{"compound": "ZnF2(110)", "system": "ligand transfer F* + Hhfac → hfac* + HF, which hands hfac to a top Zn atom (originally bonded to 5 F), 1.65 nm² cell", "method": "r²SCAN+rVV10", "remark": "the product has a lower form", "product-state length of the new O-Zn bond [Å]": 1.93}